Calculated properties

With DFT-r2SCAN, we obtain for AgRhCuSi (F-43m) a formation energy per atom of -0.08 eV per atom.
With DFT-r2SCAN, we obtain for ZrAgZn2 (F-43m, cubic) a formation energy per atom of -0.15 eV per atom.
Calculations on CaAg2Ga3 (P6/mmm) with PET-OMAD-S (machine-learned potential) yield a formation energy per atom of -0.29 eV per atom.
Calculations on ZrNi2B2 (I4/mmm, tetragonal) with r2SCAN+rVV10 yield a formation energy per atom of -0.68 eV per atom.
Calculations on La2Fe2Si2C (C2/m) with DFT-PBEsol yield a formation energy per atom of -0.65 eV per atom.
Calculations on Al2NP (Pmn21, orthorhombic) with DFT-PBEsol yield a formation energy per atom of -0.77 eV per atom.
With MS1, we obtain for LiZrRhGe (F-43m, cubic) a formation energy per atom of -0.84 eV per atom.
Calculations on Hf2RuAl3 (R-3m, rhombohedral) with PET-OMAD-S (machine-learned potential) yield a formation energy per atom of -0.56 eV per atom.
With DFT-PBEsol, we obtain for Ba4Tl3InAs4 (Cm, monoclinic) a formation energy per atom of -0.74 eV per atom.
With DFT-r2SCAN, we obtain for RuRh2Pd (P4/mmm, tetragonal) a formation energy per atom of 0.02 eV per atom.
With DFT-HSE06, we obtain for CuGe4S2Se3 (R3m, rhombohedral) a formation energy per atom of -0.15 eV per atom.
Calculations on BaAuAgGe2 (I-4m2, tetragonal) with SCAN+rVV10 yield a formation energy per atom of -0.54 eV per atom.